First-principles data

Formula  Space group  Method  Result
monoclinic Na-Cd-In compound Na3CdIn  P2_1/m  r2SCAN  magnetic moment per atom 0.00 μB/atom
rhombohedral Lu3GaO6 (lutetium gallium oxide)  R-3  Boltzmann equation in r2SCAN  proportion of κL due to wave-like phonon tunnelling at 300 K (Boltzmann equation, r2SCAN) 4.35 %; r2SCAN Boltzmann-transport lattice thermal conductivity anisotropy (highest/lowest direction) at 300 K 1.18; lowest directional κL at 300 K (r2SCAN) 9.70 W m-1 K-1; ⟨Γ/ω⟩ (phonon BTE, r2SCAN, 300 K) 1.86 %; BTE-calculated mean phonon thermal conductivity κph at 300 K using the r²SCAN functional 10.90 W m-1 K-1
rhombohedral LiMn3I8 (lithium manganese iodide)  R-3m  r2SCAN+rVV10  largest atomic magnetic moment 4.42 Bohr magnetons; Js 0.42 T; magnitude of the spin polarisation of the Fermi-level density of states 100 %; lowest energy among non-FM spin configurations, referenced to FM 9 meV per magnetic atom
orthorhombic Sc4Bi3Te (scandium bismuth telluride)  Cmmm  r2SCAN+rVV10  calculated energy gap 0.00 eV
SrZn2O3  Immm  DD-r2SCANH with spin-orbit coupling  calculated energy gap 3.99 eV
orthorhombic Ag2O3 (silver oxide)  Fdd2  HSE06  calculated energy gap 1.71 eV
rhombohedral Nb-Cu-Al compound Nb2CuAl3  R-3m  r2SCAN, from the optical spectrum  intraband plasma frequency 1.98 eV
monoclinic Ag-Au-In compound Ag2Au9In  C2/m  r2SCAN  elastic shear modulus 20 GPa; E-modulus 56 GPa
triclinic Ca4Fe9O17 (calcium iron oxide)  P1  Meep, on r2SCAN+U with the gap of HSE06  wire-grid polarizer extinction ratio at 248 nm 17.3 dB; WGP transmission T (λ = 248 nm) 56 %
trigonal Sb4PSe7  P-3m1  r2SCAN  bandwidth of hyperbolic dispersion 0.00 eV; C* value in CIELAB colour space 3; CIELAB lightness 86; color coordinate a* -2; b* (yellowness/blueness) 1; smallest principal value of ħω_p 1.43 eV
Y4GeTe3  Cmmm  r2SCAN  formation enthalpy -1.52 eV per atom
Al4TiO8  C2/m  Boltzmann equation in r2SCAN  proportion of κL due to wave-like phonon tunnelling at 300 K (Boltzmann equation, r2SCAN) 3.59 %; r2SCAN Boltzmann-transport lattice thermal conductivity anisotropy (highest/lowest direction) at 300 K 2.84; smallest eigenvalue of the κL tensor at 300 K (r2SCAN-BTE) 10.75 W m-1 K-1; mode-averaged phonon linewidth normalized by frequency at 300 K with the r2SCAN meta-GGA 1.4 %; mean phonon thermal conductivity at 300 K calculated with the r2SCAN functional 18.78 W m-1 K-1